Compound & Case & Theory & Remark & BE(Ni 2p3/2) relative to the Fermi edge with single-line experimental calibration [eV] \\
\hline
bare NiSi(010), in the setting Pnma, whose b is the shortest axis & surface Ni atom (bonded to H and 5 Si, and to Si of the adsorbate; 0.2 Å above the adsorbate-free surface's top heavy atom) beside intact adsorbed SiH2(NEt2)2, coverage 0.44 per nm² & RPBE ΔSCF on r2SCAN+rVV10 geometries & its lab check passed, but had no case like this; the thin slab distorts; the surface is metastable, as it has a lower form; its calibration, in a metal, may not carry over & 853.18 \\